We ran rVV10 on Al5P4As (space group R-3m) and found that its mean density of states in a window of roughly ±0.2 eV centred on EF is 0.321 states/eV per atom.

When Mg6S2Se3Te (space group #6) is calculated with PBEsol, the ΔEf is -1.2 eV per atom.